Formula  Symmetry  System  Theory  Remark  Result
VAl3  I4/mmm  (103) surface, outer planes as cut: V/Al/Al/Al at depths of 0.0/0.6/1.1/1.7 Å, axes: 3.8 × 3.8 × 8.3 Å  optB88-vdW//rev-vdW-DF2  not checked against measurements  surface energy per unit area (at mid-range chemical potentials) 2.53 J m⁻²
free-standing (110) slab of monoclinic (P21/c) ZrO2 with 8 cation layers  -  1 O replaced by NH on each surface per 39 Å² cell  r²SCAN on r²SCAN+rVV10 geometries  not checked against measurements  surface energy per unit area (mean of both faces, relative to the crystal and free NH3 and H2O at 0 K) 2.00 J m⁻²; energy with respect to the bulk monoclinic (P21/c) phase and isolated NH3 and H2O molecules at 0 K 602.3 meV per cation; ΔE per O → NH substitution vs. the bare slab (NH3 in, H2O out, negative if favorable) 1.230 eV